{"formula": "hexagonal wurtzite ZnO with 4.17% oxygen deficiency in the form of uncompensated vacancies", "case": "stress-free, Zn48O46 cell", "xc": "r2SCAN+rVV10", "remark": "not checked against measurements", "open-circuit LA velocity along c, v_L^D [km/s]": 6.17}
{"formula": "hydroxylated wz-ZnO(0001) with 5.6 bridging OH per nm²", "case": "reaction O-H* + O-ZnEt* → (O)2Zn* + C2H6 (later ligand exchange; following O-H* + ZnEt2 → O-ZnEt* + C2H6; the grafted Zn is bonded to one O and one OH of the surface), 1.08 nm² cell", "xc": "HSE06-D3(BJ)//r2SCAN+rVV10", "remark": "r2SCAN+rVV10 missed its lab check on barriers; may be largely strain; the polar slab has an unscreened field", "activation energy E_a [eV]": 1.55, "reverse barrier height with respect to the products in their adsorbed state [eV]": 0.72}
{"formula": "a shorted capacitor of wurtzite GaN (0001) between N-ended TiN(111) electrodes", "case": "8 cation planes thick, rock-salt TiN strained to fit the film, abrupt single-domain model", "xc": "RPBE on r2SCAN+rVV10 geometries", "remark": "the same calculation in r2SCAN+rVV10 missed its lab check; the electrode is strained by up to 6.6%; an electrode reconstructed; sensitive to the k-mesh; includes any change in the interface's bonding", "n-type Schottky barrier for P away from the electrode relative to P toward it [eV]": 0.10}
{"formula": "monoclinic WO₃", "sg": "P2₁/c, #14", "case": "N interstitial (Nᵢ)", "xc": "DD-RSH-CAM", "remark": "a lower state may be missing; this method missed its lab check", "(3+/1+) level relative to the valence band maximum [eV]": 2.87, "(3+/1+) level's depth below the conduction band minimum [eV]": 1.00, "(1+/0) level relative to the valence band maximum [eV]": 3.03, "(1+/0) level's depth below the conduction band minimum [eV]": 0.84}